Calculated properties

1. SnPb2STe2 (space group C2/m), C2/m order: HSE ΔEf -0.39 eV per atom
2. cubic CoAg3 (space group No. 221): r2SCAN+rVV10 (remark: doubtful: it includes the strain energy of another functional's geometry) ΔEf 0.26 eV per atom
3. Pt3HgIn2 (space group P4/mmm): PET-MAD-S 1.6 (machine-learned potential) ΔEf -0.34 eV per atom
4. tetragonal Mn3FeCo4 (space group No. 139): GGA-PBEsol (remark: doubtful) ΔEf -0.07 eV per atom
5. hexagonal VCu3 (space group No. 194): r²SCAN ΔEf 0.13 eV per atom
6. triclinic CH7B3O (space group No. 2): rVV10 ΔEf -0.17 eV per atom
7. La3CoInS7 (space group P63), spins ferromagnetic: HSE (remark: doubtful: it includes the strain energy of another functional's geometry) ΔEf -1.72 eV per atom
8. rhombohedral KTlPb2Br6 (space group No. 146): r²SCAN ΔEf -1.34 eV per atom
9. cubic Na3VTe4 (space group No. 215): GGA-PBEsol ΔEf -0.45 eV per atom
10. cubic Rb2NbI6 (space group No. 225): BEEF-vdW ΔEf -1.14 eV per atom
11. tetragonal Li4Au3Sb (space group No. 139): LDA ΔEf -0.56 eV per atom
12. trigonal CrW3C2N2 (space group No. 156): rSCAN (remark: doubtful: it includes the strain energy of another functional's geometry) ΔEf -0.22 eV per atom
13. α-ZrSi (space group Pnma): GGA-PBEsol ΔEf -1.03 eV per atom; vs measured: formation enthalpy = -37 kcal/mol, or -0.802 eV/atom (FeB type, 298 K)
14. tetragonal Y5CoAg4 (space group No. 123): r²SCAN ΔEf -0.30 eV per atom
15. tetragonal Zr4TaC5 (space group No. 87): HSE (remark: doubtful: it includes the strain energy of another functional's geometry) ΔEf -0.99 eV per atom
16. orthorhombic ordered Cu2GeSe1.5S1.5 (space group No. 25), ordered Pmm2 structure with 56% unlike-atom pairs: PET-OMAD-S (machine-learned potential) ΔEf -0.30 eV per atom
17. triclinic Y4LaIn3O12 (space group No. 2): GGA-PBEsol ΔEf -2.82 eV per atom
18. rhombohedral HgAl4As4Se (space group No. 160): BLYP (remark: doubtful: it includes the strain energy of another functional's geometry) ΔEf -0.68 eV per atom
19. GeBi2S2Te2 (space group Pmm2): r²SCAN ΔEf -0.14 eV per atom
20. monoclinic KNaUCl6 (space group No. 8): r²SCAN (remark: doubtful: it includes the strain energy of another functional's geometry) ΔEf -2.16 eV per atom; vs measured: KNaUCl6 (phase not stated): formation enthalpy = -452 kcal/mol (298 K)
21. rhombohedral tetraaluminium tricarbide: SOGGA ΔEf -0.04 eV per atom; vs measured: formation enthalpy = -209 kJ/mol (298 K)
22. monoclinic In2SnSe3 (space group No. 11): TPSS (remark: doubtful: it includes the strain energy of another functional's geometry) ΔEf -0.45 eV per atom
23. cubic SnNi3S4 (space group No. 215): GGA-PBEsol ΔEf -0.11 eV per atom
24. monoclinic CoPdAuAgSn4 (space group No. 8): HSE (remark: doubtful: it includes the strain energy of another functional's geometry) ΔEf -0.11 eV per atom
25. cubic Mg2Al6N (space group No. 225): PET-MAD-S 1.6 (machine-learned potential) ΔEf 0.08 eV per atom
26. trigonal MoTi3S4Se4 (space group No. 156): r2SCAN+rVV10 ΔEf -1.21 eV per atom
27. tetragonal Mn2Pt3Ni5 (space group No. 123): optPBE-vdW (remark: doubtful: it includes the strain energy of another functional's geometry) ΔEf -0.03 eV per atom
28. tetragonal Zr4WC4 (space group No. 87): WC (remark: doubtful: it includes the strain energy of another functional's geometry) ΔEf -0.75 eV per atom
29. ScZrP2 (space group P4/mmm): OFR2 ΔEf -1.55 eV per atom
30. tetragonal IrPtPd4Au2 (space group No. 139): HSE ΔEf 0.01 eV per atom
31. rhombohedral ordered ZnSe0.8Te0.2 (space group No. 160): AM05 (remark: doubtful: it includes the strain energy of another functional's geometry) ΔEf -0.51 eV per atom
32. Pd2Pt6Zr (space group Imm2): r2SCAN+SOC (remark: doubtful: it includes the strain energy of another functional's geometry) ΔEf -0.51 eV per atom